diamond-cubic Ge in Fd-3m, C on Ge's site next to interstitial H, at the measured lattice, charge 0, spin 1/2, about C3v symmetry, nucleus: Ge with 4 Ge at 2.41 to 2.45 Å, 2.41 Å from the atom with the most spin, mean of 3 alike | HSE06 hybrid DFT (remark: the isotropic part lacks core polarization) | principal ⁷³Ge hyperfine value (smallest in size): 1.98 MHz | principal ⁷³Ge hyperfine value (middle in size): 3.82 MHz | principal ⁷³Ge hyperfine value (largest in size): 4.66 MHz